{"compound": "substitutional Fe on the Ga site near the interface of Al2O3 on GaN(0001)", "system": "Ga-face GaN(0001)/Al2O3, interface no. 1, 3.4 Å on the GaN side", "method": "HISS", "remark": "one site in one model; one charge is only metastable", "thermodynamic charge transition level ε(+1/0) referenced to the GaN valence band maximum [eV]": -0.08}